Simulation summary

## V2PdS2Se4 (C2/m, #12), 2D sheet, number of layers: 2
r2SCAN+rVV10 results
average distance from each atom to its closest neighbor: 2.404 Å
thickness between the outermost atoms: 9.345 Å
average interlayer spacing: 5.969 Å

## InV2 (I4/mmm, #139), (110) slab, 4.5 Å thick
DFT (r2SCAN) results
remark: doubtful
average distance from each atom to its closest neighbor: 2.337 Å
shortest interatomic distance d_min: 2.072 Å

## AlGdO3 perovskite, (100) slab, 8.0 Å thick
DFT (PBEsol) results
average distance from each atom to its closest neighbor: 1.942 Å
film thickness (nucleus to nucleus): 7.162 Å
shortest interatomic distance d_min: 1.819 Å

## TiHfS4 (P2_1, #4), (100) slab, 17.4 Å thick
hybrid DFT (HSE06) results
average distance from each atom to its closest neighbor: 2.402 Å
film thickness (nucleus to nucleus): 16.82 Å
shortest interatomic distance d_min: 2.219 Å

## SnInRh2 (I4/mmm, #139), (100) slab, 4.4 Å thick
DFT (r2SCAN) results
average distance from each atom to its closest neighbor: 2.765 Å
film thickness (nucleus to nucleus): 2.545 Å
shortest interatomic distance d_min: 2.751 Å

## TiDyGe, (001)-oriented slab, ~8 Å thick, outermost Dy replaced by Lu
DFT (PBEsol) results
average distance from each atom to its closest neighbor: 2.802 Å
thickness between the outermost atoms: 4.898 Å
first-neighbor distance from a substitutional site to the film's host atoms: 2.892 Å

## ZnSr2NAs (P2_1/m, #11), (100) slab, 6.5 Å thick
hybrid DFT (HSE06) results
average distance from each atom to its closest neighbor: 2.317 Å
film thickness (nucleus to nucleus): 4.144 Å
shortest interatomic distance d_min: 1.923 Å

## In2GaAlSe6 (C2/c), (001) surface, 10.5 Å film
hybrid DFT (HSE06) results
average distance from each atom to its closest neighbor: 2.449 Å
film thickness (nucleus to nucleus): 11.12 Å
shortest interatomic distance d_min: 2.287 Å

## Cu4ScP2 (R-3m, #166), (11-20) slab, 9.8 Å thick
DFT (r2SCAN) results
average distance from each atom to its closest neighbor: 2.368 Å
film thickness (nucleus to nucleus): 8.156 Å
shortest interatomic distance d_min: 2.289 Å

## Ag5Pt7 (P2/m, #10), (100) slab, 17.8 Å thick
DFT (r2SCAN) results
average distance from each atom to its closest neighbor: 2.757 Å
film thickness (nucleus to nucleus): 16.37 Å
shortest interatomic distance d_min: 2.663 Å

## AgRbF2 (R-3m, #166), (10-10) slab, 3.5 Å thick
DFT (PBEsol) results
average distance from each atom to its closest neighbor: 2.138 Å
film thickness (nucleus to nucleus): 5.322 Å
shortest interatomic distance d_min: 2.005 Å

## GaVO2, (11-20)-oriented slab, approximately 8 Å thick, indexed in the ordered unit cell, with Al on the outermost Ga sites
DFT (PBEsol) results
average distance from each atom to its closest neighbor: 1.957 Å
thickness between the outermost atoms: 6.926 Å
first-neighbor distance from a substitutional site to the film's host atoms: 2.012 Å

## Zn2AgY3Mg3 (P-62m, #189), (10-10) slab, 19.4 Å thick
DFT (r2SCAN) results
average distance from each atom to its closest neighbor: 2.893 Å
film thickness (nucleus to nucleus): 18.15 Å
shortest interatomic distance d_min: 2.780 Å

## ZnZr3O (Cmcm, #63), (110) slab, 9.7 Å thick
DFT (r2SCAN) results
average distance from each atom to its closest neighbor: 2.332 Å
film thickness (nucleus to nucleus): 8.392 Å
shortest interatomic distance d_min: 2.131 Å

## Al2Zn2Au5 (C2/m, #12), (010) slab, 6.5 Å thick
DFT (r2SCAN) results
average distance from each atom to its closest neighbor: 2.626 Å
film thickness (nucleus to nucleus): 4.860 Å
shortest interatomic distance d_min: 2.583 Å

## IrF3 (R-3c), (11-20) surface, 12.4 Å film
hybrid DFT (HSE06) results
average distance from each atom to its closest neighbor: 1.971 Å
film thickness (nucleus to nucleus): 12.43 Å
shortest interatomic distance d_min: 1.885 Å

## CdMgSSe (P3m1, #156), (11-20) slab, 6.3 Å thick
hybrid DFT (HSE06) results
average distance from each atom to its closest neighbor: 2.477 Å
film thickness (nucleus to nucleus): 4.487 Å
shortest interatomic distance d_min: 2.364 Å

## CoScGe (P-62m, #189), (10-10) slab, 16.5 Å thick
DFT (PBEsol) results
average distance from each atom to its closest neighbor: 2.500 Å
film thickness (nucleus to nucleus): 15.40 Å
shortest interatomic distance d_min: 2.345 Å

## IrW, (110)-oriented slab, ~8 Å thick, outermost Ir replaced by Al
DFT (PBEsol) results
average distance from each atom to its closest neighbor: 2.610 Å
thickness between the outermost atoms: 6.956 Å
first-neighbor distance from a substitutional site to the film's host atoms: 2.675 Å

## CoHfGe (Pnma, #62), (001) slab, 3.6 Å thick
DFT (r2SCAN) results
average distance from each atom to its closest neighbor: 2.455 Å
film thickness (nucleus to nucleus): 2.170 Å
shortest interatomic distance d_min: 2.336 Å

## CdZn2Te3 (Imm2), (010) surface, 6.6 Å film
hybrid DFT (HSE06) results
average distance from each atom to its closest neighbor: 2.649 Å
film thickness (nucleus to nucleus): 4.939 Å
shortest interatomic distance d_min: 2.609 Å

## CuK2O2 (I4/mmm, #139), (100) slab, 7.7 Å thick
DFT (r2SCAN) results
average distance from each atom to its closest neighbor: 2.061 Å
film thickness (nucleus to nucleus): 5.826 Å
shortest interatomic distance d_min: 1.695 Å

## CeSiO4 (I41/amd), (110) surface, 9.9 Å film
hybrid DFT (HSE06) results
average distance from each atom to its closest neighbor: 1.735 Å
film thickness (nucleus to nucleus): 9.213 Å
shortest interatomic distance d_min: 1.628 Å

## LaK3F6 (C2/m, #12), (010) slab, 10.0 Å thick
hybrid DFT (HSE06) results
average distance from each atom to its closest neighbor: 2.393 Å
film thickness (nucleus to nucleus): 9.268 Å
shortest interatomic distance d_min: 2.240 Å

## ZnCa2NAs (P2_1/m, #11), (010) slab, 7.6 Å thick
hybrid DFT (HSE06) results
average distance from each atom to its closest neighbor: 2.158 Å
film thickness (nucleus to nucleus): 6.836 Å
shortest interatomic distance d_min: 1.824 Å

## CuTi5 (Cmmm, #65), (100) slab, 8.0 Å thick
DFT (r2SCAN) results
average distance from each atom to its closest neighbor: 2.684 Å
film thickness (nucleus to nucleus): 5.986 Å
shortest interatomic distance d_min: 2.629 Å

## FeNi3 (P6_3/mmc, #194), (0001) slab, 4.0 Å thick
DFT (r2SCAN) results
average distance from each atom to its closest neighbor: 2.403 Å
film thickness (nucleus to nucleus): 1.938 Å
shortest interatomic distance d_min: 2.403 Å

## Nb2HfCN2 (I4mm, #107), (110) slab, 4.4 Å thick
DFT (r2SCAN) results
average distance from each atom to its closest neighbor: 2.154 Å
film thickness (nucleus to nucleus): 2.618 Å
shortest interatomic distance d_min: 2.073 Å

## NbNi (P4/mmm), (101) surface, 13.2 Å film
DFT (r2SCAN) results
average distance from each atom to its closest neighbor: 2.635 Å
film thickness (nucleus to nucleus): 10.93 Å
shortest interatomic distance d_min: 2.610 Å

## Nb2Ti2CN3 (C2/m, #12), (010) slab, 4.6 Å thick
DFT (r2SCAN) results
average distance from each atom to its closest neighbor: 2.057 Å
film thickness (nucleus to nucleus): 3.164 Å
shortest interatomic distance d_min: 1.979 Å

## Zn2HfSc (P4/mmm, #123), (110) slab, 4.6 Å thick
DFT (r2SCAN) results
average distance from each atom to its closest neighbor: 2.757 Å
film thickness (nucleus to nucleus): 2.929 Å
shortest interatomic distance d_min: 2.740 Å

## Mg2Pd4AuBi (R-3m), (11-20) surface, 6.8 Å film
DFT (r2SCAN) results
average distance from each atom to its closest neighbor: 2.674 Å
film thickness (nucleus to nucleus): 5.295 Å
shortest interatomic distance d_min: 2.591 Å